Compound; Space group; Case; Theory; Remark; Result
ordered Cd0.2Zn0.8Te; P3m1, trigonal; (0001) biaxial strain, ε_∥ = +2%, ε_⊥ = 0; r²SCAN+rVV10; -; "strain energy per atom 8.090 meV per atom; avg. in-plane stress (+ = tension) 2.108 GPa"
InAl2BN4; P-42m, tetragonal; uniaxial strain ε = +3.6% along [001]; PET-OMAD-S (machine-learned potential); -; "strain energy per atom 8.734 meV per atom; tension-positive uniaxial stress 8.177 GPa"
BaCaZnTe3; Cmcm, orthorhombic; shear strain of +2.25% between the [001] and [100] directions; r²SCAN; -; "strain energy per atom 1.062 meV per atom; shear component of the stress tensor 0.449 GPa"
Pb3O4; Pbam, orthorhombic; (100)-plane biaxial strain: +0.75%; PET-OMat-S (machine-learned potential); -; "strain energy per atom 0.760 meV per atom; avg. in-plane stress (+ = tension) 0.883 GPa"
Ni2CuSn; I4/mmm; +1% biaxial strain in the (001) plane; PET-MAD-S 1.6 (machine-learned potential); -; "strain energy per atom 0.714 meV per atom; avg. in-plane stress (+ = tension) 0.820 GPa"
Au2AgIn2Sn; P-4m2; -2.25% biaxial strain in the (001) plane, other dimensions held; PET-OMAD-S (machine-learned potential); -; "strain energy per atom 11.88 meV per atom; avg. in-plane stress (+ = tension) -3.990 GPa"
beta1-Cu3Al; Fm-3m; -0.75% uniaxial strain along [111]; PET-OMat-S (machine-learned potential); -; "strain energy per atom 0.568 meV per atom; tension-positive uniaxial stress -1.957 GPa"
A-type Y2O3; P-3m1, trigonal; (0001)-plane biaxial strain: +0.8%; r²SCAN; -; "strain energy per atom 1.584 meV per atom; avg. in-plane stress (+ = tension) 2.319 GPa"
rock-salt HfN; -; (111) biaxial strain, ε_∥ = +2%, ε_⊥ = 0; PET-OMat-S (machine-learned potential); -; "strain energy per atom 16.17 meV per atom; avg. in-plane stress (+ = tension) 10.61 GPa"
ordered PbCdS1.5Te0.5; Cm, monoclinic; uniaxial strain ε = -0.8% along [010]; LDA; doubtful: it relaxed to a cell whose proportions differ from the given one's by over 8%; "strain energy per atom 0.343 meV per atom; tension-positive uniaxial stress -0.565 GPa"
ordered Ga0.25Al0.75N; P-4m2, tetragonal; (100)-plane biaxial strain: +2%; r²SCAN; -; "strain energy per atom 11.91 meV per atom; avg. in-plane stress (+ = tension) 8.959 GPa"
Sn2Pb3Si3; Cmm2; +1% biaxial strain in the (001) plane; PET-MAD-S 1.6 (machine-learned potential); -; "strain energy per atom 1.168 meV per atom; avg. in-plane stress (+ = tension) 0.608 GPa"
Ag2ZnSnS4; I-42m, tetragonal; (110) biaxial strain, ε_∥ = +1%, ε_⊥ = 0; PET-OMAD-S (machine-learned potential); -; "strain energy per atom 2.024 meV per atom; avg. in-plane stress (+ = tension) 1.406 GPa"
BeCdO2; I-42d, tetragonal; uniaxial strain ε = -1% along [100]; r²SCAN; -; "strain energy per atom 0.459 meV per atom; tension-positive uniaxial stress -1.360 GPa"
SiC; Imm2, orthorhombic; (010)-plane biaxial strain: +0.75%; CHGNet 0.3.0 (machine-learned potential); -; "strain energy per atom 1.362 meV per atom; avg. in-plane stress (+ = tension) 2.894 GPa"
Ag3SO4F; P-43m, cubic; uniaxial strain ε = -3% along [110]; TM; -; "strain energy per atom 1.010 meV per atom; tension-positive uniaxial stress -0.804 GPa"
Pb2Sn2HgS5; Cm, monoclinic; (010)-plane biaxial strain: -0.75%; r²SCAN; -; "strain energy per atom 0.870 meV per atom; avg. in-plane stress (+ = tension) -0.728 GPa"
Lu2PdAg; P4/mmm, tetragonal; uniaxial strain ε = +1.5% along [110]; vdW-DF2; -; "strain energy per atom 1.346 meV per atom; tension-positive uniaxial stress 1.197 GPa"
Ge2Si; P3m1, trigonal; (0001)-plane biaxial strain: -1.5%; r²SCAN; -; "strain energy per atom 6.658 meV per atom; avg. in-plane stress (+ = tension) -3.181 GPa"
SnPbGe3Si3; Pm; +0.8% biaxial strain in the (001) plane; SevenNet-0 (machine-learned potential); -; "strain energy per atom 0.695 meV per atom; avg. in-plane stress (+ = tension) 0.533 GPa"
Mg2La2Pd; I4/mmm, tetragonal; (001)-plane biaxial strain: +1.5%; r²SCAN+SOC; -; "strain energy per atom 2.382 meV per atom; avg. in-plane stress (+ = tension) 0.922 GPa"
ordered Hg0.2Zn0.8Se0.2Te0.8; Cm, monoclinic; (001)-plane biaxial strain: -0.75%; Stillinger-Weber (force field); -; "strain energy per atom 0.821 meV per atom; avg. in-plane stress (+ = tension) -0.611 GPa"
B3 BeSe; -; shear strain of +3.38% between the [001] and [110] directions; PBEsol; -; "strain energy per atom 4.054 meV per atom; shear component of the stress tensor 2.270 GPa"
MgZn3O4; Cmmm; -2.4% uniaxial strain along [100]; r²SCAN; -; "strain energy per atom 4.061 meV per atom; tension-positive uniaxial stress -5.746 GPa"